diplatinum silicide in I4/mmm, no. 139 by GGA-PBEsol → ω_log 11.7 meV, λ × mean-squared phonon energy 109 meV²
AlBr2I in Cm, no. 8, temperature: 300, carriers: holes, doping: 19 by phonons at Γ and the response to a field (r²SCAN+rVV10) → AMSET input static dielectric constant ε0 6.9, polar phonon effective energy ħω_eff 37 meV